Computed values

With r2SCAN+rVV10, we obtain for layered RhLiO2 a G-modulus of 61 GPa and a modulus of elasticity of 159 GPa. Calculations on defect chalcopyrite Ga2MnS4 with r2SCAN+rVV10 yield a G-modulus of 25 GPa and a modulus of elasticity of 63 GPa. Calculations on BeSiP2 (I-42d) with r2SCAN+rVV10 yield a G-modulus of 76 GPa and a modulus of elasticity of 183 GPa. With r2SCAN+rVV10, we obtain for MoK2F5 (No. 62) a G-modulus of 18 GPa and a modulus of elasticity of 45 GPa. With r2SCAN, we obtain for GaPd3Ca2 (No. 166) a G-modulus of 37 GPa and a modulus of elasticity of 98 GPa. With r2SCAN, we obtain for AgGdSe2 (No. 166) a G-modulus of 17 GPa and a modulus of elasticity of 46 GPa. With r2SCAN, we obtain for Fe2Co3Al (Cmmm) a G-modulus of 123 GPa and a modulus of elasticity of 307 GPa. With r2SCAN, we obtain for TiIn3Bi12O28 (No. 1) a G-modulus of 48 GPa and a modulus of elasticity of 126 GPa. With PBEsol, we obtain for Sc2Ni2Si (Immm) a G-modulus of 48 GPa and a modulus of elasticity of 128 GPa. Calculations on CoTiP (No. 62) with r2SCAN yield a G-modulus of 142 GPa and a modulus of elasticity of 352 GPa. With r2SCAN, we obtain for Co2AsTe2 (P63/mmc) a G-modulus of 16 GPa and a modulus of elasticity of 41 GPa. With r2SCAN, we obtain for ZnBeTa (No. 74) a G-modulus of 125 GPa and a modulus of elasticity of 304 GPa. With PBEsol, we obtain for PdAs2O6 (P-31m) a G-modulus of 79 GPa and a modulus of elasticity of 203 GPa. With PBEsol, we obtain for RhCaSi3 (No. 107) a G-modulus of 41 GPa and a modulus of elasticity of 109 GPa. With r2SCAN+rVV10, we obtain for Zn5Ag5Ba2 (No. 38) a G-modulus of 21 GPa and a modulus of elasticity of 57 GPa. With r2SCAN, we obtain for ZnMg8N6 (No. 2) a G-modulus of 59 GPa and a modulus of elasticity of 151 GPa.